Computed values

monoclinic ordered Ge0.5Sn2Si0.5N4 (Pm, No. 6)
functional: PBEsol
shear modulus (VRH average): 42.20 GPa
polycrystalline Young's modulus (Hill): 113.9 GPa
maximum zone-centre phonon frequency ω_max of the modelled cell: 904.7 1/cm
Hill-averaged Poisson ratio: 0.350
calculated Vickers hardness (empirical relation): 6.372 GPa
polycrystalline longitudinal sound velocity: 5.748 km s⁻¹

Si3GeN4O2 (P1)
functional: PBEsol
shear modulus (VRH average): 83.39 GPa
polycrystalline Young's modulus (Hill): 200.4 GPa
mixing enthalpy with respect to Cmc21 Si2N2O and Cmc21 Ge2N2O: 1.731 meV atom⁻¹
Hill-averaged Poisson ratio: 0.202
polycrystalline longitudinal sound velocity: 8.247 km s⁻¹
polycrystalline transverse sound velocity: 5.042 km s⁻¹

monoclinic ordered AlP0.5As0.5 (Cm, No. 8)
functional: PBEsol
shear modulus (VRH average): 42.55 GPa
polycrystalline Young's modulus (Hill): 108.3 GPa
Hill-averaged Poisson ratio: 0.273
calculated Vickers hardness (empirical relation): 6.425 GPa

cubic ordered CdTe0.75Se0.25 (P-43m, No. 215)
functional: vdW-DF-cx
shear modulus (VRH average): 10.76 GPa
polycrystalline Young's modulus (Hill): 29.98 GPa
mixing enthalpy with respect to F-43m CdTe and F-43m CdSe: 9.762 meV atom⁻¹
Hill-averaged Poisson ratio: 0.394
polycrystalline longitudinal sound velocity: 3.252 km s⁻¹
polycrystalline transverse sound velocity: 1.363 km s⁻¹

rhombohedral PbCdTe2 (R3m, No. 160)
functional: PET-OMat-S+D3(BJ) (machine-learned potential)
shear modulus (VRH average): 7.76 GPa
polycrystalline Young's modulus (Hill): 20.23 GPa
second-order elastic constant C11: 32.40 GPa
second-order elastic constant C12: 10.89 GPa
second-order elastic constant C13: 10.10 GPa
second-order elastic constant C33: 27.80 GPa

hexagonal Al3Nb3N8 (P-6, No. 174)
functional: SevenNet-l3i5 (machine-learned potential)
shear modulus (VRH average): 33.27 GPa
polycrystalline Young's modulus (Hill): 92.20 GPa
second-order elastic constant C11: 165.3 GPa
second-order elastic constant C12: 117.5 GPa
second-order elastic constant C13: 102.9 GPa
second-order elastic constant C33: 240.6 GPa

cubic ordered InSb0.25As0.75 (P-43m, No. 215)
functional: PET-OMat-S (machine-learned potential)
shear modulus (VRH average): 23.02 GPa
polycrystalline Young's modulus (Hill): 59.02 GPa
mixing enthalpy with respect to F-43m InAs and F-43m InSb: 13.87 meV atom⁻¹
Hill-averaged Poisson ratio: 0.282
calculated Vickers hardness (empirical relation): 3.476 GPa
polycrystalline longitudinal sound velocity: 3.769 km s⁻¹

rhombohedral Y3ScIn4O12 (R3, No. 146)
functional: SevenNet-0 (machine-learned potential)
shear modulus (VRH average): 53.98 GPa
polycrystalline Young's modulus (Hill): 143.8 GPa
maximum zone-centre phonon frequency ω_max of the modelled cell: 568.2 1/cm
mixing enthalpy with respect to R3c ScInO3 and R3c YInO3: 6.575 meV atom⁻¹